Simulation summary

monoclinic H2S3SeY2 (Pm) (ε_[010] = +1.5%, uniaxial) was studied in optB88-vdW, where its strain energy Es equals 1.087 meV/atom and its uniaxial stress σ (positive in tension) equals 1.061 GPa.
tetragonal H4PtSr2 (I4/mmm) ((001) biaxial strain, ε = -1%) was studied in r²SCAN+D3(BJ), where its strain energy Es equals 0.924 meV/atom and its ⟨σ∥⟩ (tension positive) equals -1.049 GPa.
Within PBEsol, monoclinic AlGaIn2P2Sb2 (Cm) (-2.4% equibiaxial strain in (010), other strain components zero) is found to have a strain energy Es of 14.49 meV/atom and a ⟨σ∥⟩ (tension positive) of -3.786 GPa.
Within MACE-MPA-0 (machine-learned potential), tetragonal Al2Co3Cu (P4mm) ((001) biaxial strain, ε = +1.5%) is found to have a strain energy Es of 1.859 meV/atom and a ⟨σ∥⟩ (tension positive) of 1.721 GPa.
Within PBEsol, rhombohedral As3Ga2In2P (R3m) ((10-10) biaxial strain, ε = +1%) is found to have a strain energy Es of 1.827 meV/atom and a ⟨σ∥⟩ (tension positive) of 1.183 GPa.
Sr2GeO4 (I4/mmm) (-1% biaxial strain in the (001) plane) was studied in PET-MAD-S 1.6 (machine-learned potential), where its strain energy Es equals 1.875 meV/atom and its ⟨σ∥⟩ (tension positive) equals -2.384 GPa.
Within SevenNet-0 (machine-learned potential), rhombohedral BiLiS2 (R-3m) ((0001) biaxial strain, ε = -0.75%) is found to have a strain energy Es of 0.667 meV/atom and a ⟨σ∥⟩ (tension positive) of -0.660 GPa.
Within PET-OMAD-S (machine-learned potential), zinc-blende AlP (F-43m) (+2% uniaxial strain along [110], other dimensions held) is found to have a strain energy Es of 3.630 meV/atom and a uniaxial stress σ (positive in tension) of 2.831 GPa.
Within rigid-ion Morse (force field), perovskite GdO3Sc (ε_[100] = +1%, uniaxial) is found to have a strain energy Es of 0.953 meV/atom and a uniaxial stress σ (positive in tension) of 2.392 GPa.
rhombohedral F6PbPd (R-3) ((0001) biaxial strain, ε = -2%) was studied in PET-MAD-S 1.6+D3(BJ) (machine-learned potential), where its strain energy Es equals 1.787 meV/atom and its ⟨σ∥⟩ (tension positive) equals -0.987 GPa.
rhombohedral GeSc2Se6Si (R3) ((0001) biaxial strain, ε = -4.5%) was studied in MACE-MPA-0+D3(BJ) (machine-learned potential), where its strain energy Es equals 37.90 meV/atom and its ⟨σ∥⟩ (tension positive) equals -6.224 GPa.
tetragonal Ga2InP3 (I-4m2) ((001) biaxial strain, ε = +3%) was studied in PET-OMat-S (machine-learned potential), where its strain energy Es equals 12.90 meV/atom and its ⟨σ∥⟩ (tension positive) equals 2.986 GPa.
InAl3P3Sb (Pmm2) (+3% biaxial strain in the (001) plane, other dimensions held) was studied in r²SCAN+rVV10, where its strain energy Es equals 21.30 meV/atom and its ⟨σ∥⟩ (tension positive) equals 4.541 GPa.
Within mBEEF, hexagonal La2O3 (P-3m1) (-1.5% uniaxial strain along [1-100]) is found to have a strain energy Es of 0.535 meV/atom and a uniaxial stress σ (positive in tension) of -0.792 GPa.
Within vdW-DF2, tetragonal Al2SeSn (I-42d) ((110) biaxial strain, ε = +3%) is found to have a strain energy Es of 11.73 meV/atom and a ⟨σ∥⟩ (tension positive) of 2.085 GPa.
AuIn3As2Te2 (P-4m2) (+6.75% shear strain between [110] and [001]) was studied in LDA, where its strain energy Es equals 11.31 meV/atom and its σ_shear equals 1.749 GPa.
Within LDA, tetragonal GeRb2Se4Zn (I-42m) ((100) biaxial strain, ε = -1%) is found to have a strain energy Es of 1.254 meV/atom and a ⟨σ∥⟩ (tension positive) of -0.744 GPa.
Within PBEsol, tetragonal Cd2Hg2S5Zn (I-4m2) (-1.5% equibiaxial strain in (001), other strain components zero) is found to have a strain energy Es of 4.630 meV/atom and a ⟨σ∥⟩ (tension positive) of -2.151 GPa.
Within OFR2, SiC (C2/m) (-1.2% uniaxial strain along [100]) is found to have a strain energy Es of 2.190 meV/atom and a uniaxial stress σ (positive in tension) of -4.982 GPa.
Within PBEsol, tetragonal BiNi6V (P4/mmm) ((001) biaxial strain, ε = -1%) is found to have a strain energy Es of 1.846 meV/atom and a ⟨σ∥⟩ (tension positive) of -2.594 GPa.
tetragonal Al5P4Sb (I-4) ((001) biaxial strain, ε = -1.5%) was studied in PBEsol, where its strain energy Es equals 3.706 meV/atom and its ⟨σ∥⟩ (tension positive) equals -1.800 GPa.
Within LDA, monoclinic I4KNaTl2 (P2/m) (ε_[100] = +1.5%, uniaxial) is found to have a strain energy Es of 0.324 meV/atom and a uniaxial stress σ (positive in tension) of 0.197 GPa.
Within PET-OMAD-S (machine-learned potential), tetragonal O2TeY2 (I4/mmm) ((110) biaxial strain, ε = +1.6%) is found to have a strain energy Es of 4.896 meV/atom and a ⟨σ∥⟩ (tension positive) of 2.468 GPa.
wurtzite GaP (P63mc) (+0.5% biaxial strain in the (11-20) plane) was studied in r2SCAN, where its strain energy Es equals 0.620 meV/atom and its ⟨σ∥⟩ (tension positive) equals 0.975 GPa.
trigonal In4N2PSb (P3m1) ((0001) biaxial strain, ε = -3%) was studied in CHGNet 0.3.0 (machine-learned potential) (remark: doubtful: it relaxed to a cell whose proportions differ from the given one's by over 8%), where its strain energy Es equals 6.658 meV/atom and its ⟨σ∥⟩ (tension positive) equals -1.756 GPa.
Within PBEsol, orthorhombic Ge2N2O (Cmc2_1) (ε_[010] = +1%, uniaxial) is found to have a strain energy Es of 0.597 meV/atom and a uniaxial stress σ (positive in tension) of 1.381 GPa.
rhombohedral CaCuF6 (R-3) ((0001) biaxial strain, ε = -0.8%) was studied in HSE06, where its strain energy Es equals -0.040 meV/atom and its ⟨σ∥⟩ (tension positive) equals -0.113 GPa.
Within PET-OMat-S (machine-learned potential), tetragonal MgO4S (I-4) (ε_[001] = -0.5%, uniaxial) is found to have a strain energy Es of 0.027 meV/atom and a uniaxial stress σ (positive in tension) of -0.095 GPa.
Within rev-vdW-DF2, rhombohedral Bi2Te3 (R-3m) (+1.5% uniaxial strain along [11-20]) is found to have a strain energy Es of 1.098 meV/atom and a uniaxial stress σ (positive in tension) of 0.649 GPa.
Within r2SCAN, tetragonal AlGaN2 (P4/mmm) (ε_[100] = +3%, uniaxial) is found to have a strain energy Es of 11.13 meV/atom and a uniaxial stress σ (positive in tension) of 13.01 GPa.
Within r2SCAN, rhombohedral AgI6InNaY (R3) ((0001) biaxial strain, ε = -2%) is found to have a strain energy Es of 2.233 meV/atom and a ⟨σ∥⟩ (tension positive) of -0.447 GPa.
rhombohedral Mg5SSeTe3 (R3m) (ε_[0001] = -0.8%, uniaxial) was studied in LDA, where its strain energy Es equals 0.293 meV/atom and its uniaxial stress σ (positive in tension) equals -0.418 GPa.